Calculations on a Zn interstitial (Zn_{i}) in ZnMg3O4 (space group No. 123) (in the growth environment that most promotes this defect) with r2SCAN with HSE06 band edges (remark: further charges may be stable) yield a formation energy with Fermi level in mid gap of 5.41 eV.